r2SCAN+U run on Br8 Ca2 Np1 Rb1 (P2/m, No. 10) finished: absolute local spin moment on Np including SOC = 3.65 μ_B, total spin moment M_spin with spin–orbit coupling (SOC) = 3.89 μB per formula unit
r2SCAN run on Ca1 Ge2 Pd1 Rh1 (I4̄m2, No. 119) (remark: metallic, and in good metals electrons carry most of the heat) finished: carrier thermal conductivity at 300 K according to the Wiedemann–Franz law = 29 W/m-K, K/G = 2.51, vl = 4.72 km s⁻¹, shear-wave speed cs = 2.41 km s⁻¹, mean acoustic wave velocity = 2.70 km s⁻¹, Debye temperature (ΘD) = 305 K, theoretical minimum κL = 0.77 W/m-K
r2SCAN run on As2 B1 Ni6 (P6̄2m, No. 189) finished: 3d orbital population per Ni atom (occupied states) = 8.8, occupied Ni 3d band centre relative to EF = -2.42 eV, 2p orbital population per B atom (occupied states) = 2.8, occupied B 2p band centre relative to EF = -4.86 eV, 4s orbital population per As atom (occupied states) = 1.6, occupied As 4s band centre relative to EF = -12.91 eV
r2SCAN run on Ta6Nb5Sb (Immm), 121Sb Mössbauer spectrum finished: antimony isomer shift referenced to InSb = 2.83 mm/s, quadrupolar coupling constant at the Sb nucleus = -0.54 mm/s, electric field gradient Vzz at Sb = 1.24 ×10²¹ V/m², asymmetry parameter of the electric field gradient at Sb = 0.26
r2SCAN run on In3 Mg4 (P6₃/m, No. 176) (remark: metallic, and in good metals electrons carry most of the heat) finished: K/G = 4.57, vl = 3.54 km s⁻¹, shear-wave speed cs = 1.46 km s⁻¹, mean acoustic wave velocity = 1.65 km s⁻¹, Debye temperature (ΘD) = 173 K, theoretical minimum κL = 0.44 W/m-K
r2SCAN+rVV10 shifted to the HSE06 gap run on Rb2KGdCl6 (Fm-3m) finished: direct optical absorption onset E_onset at 10 μm⁻¹ = 7.29 eV, 589 nm absorption coefficient due to k-conserving transitions = 0.00 per μm, ideal PCE at 0.5 μm absorber thickness (direct transitions only) = 0.0 %
r2SCAN run on TaNb2Mn8Al (P3m1) finished: relative change in magnetic moment per unit volumetric strain, (dM/M)/(dV/V) = 2.11, B = 97.6 GPa
r2SCAN run on Mg5 Mo1 O30 Sr10 W4 (P1̄, No. 2) finished: electric field gradient Vzz at Mo = 0.93 ×10²¹ V/m², asymmetry parameter of the electric field gradient at Mo = 0.14, Mo quadrupolar coupling magnitude = 0.492 MHz, max. NQR freq. (Mo) = 0.147 MHz